Simulation summary

At the r2SCAN+rVV10 level, Ba2CeCu2Te5 (C2/m) shows a D(E_F) with spin-orbit interaction of 0.70 per eV per atom.